Simulation summary

Task: estimate the RPBE on rescaled r2SCAN geometries result for the Mo-Cl pair (Mo on Cu's site and Cl on Cu's site) in Cu (space group Fm-3m) (108-site supercell) (remark: not checked against measurements; only an order of magnitude, with no vibrational entropy).
Answer: common logarithm of the equilibrium pair formation constant at 100 °C (pairs over the product of unbound solutes, each normalised per host atom, at infinite dilution) 3.0 and common logarithm of the equilibrium pair formation constant at 400 °C (pairs over the product of unbound solutes, each normalised per host atom, at infinite dilution) 2.4